Simulation summary

Task: estimate the DFT-r2SCAN result for zinc replacing magnesium in B1 magnesium oxide (uncharged).
Answer: distance of the zinc atom from its nominal lattice position 0.00 Å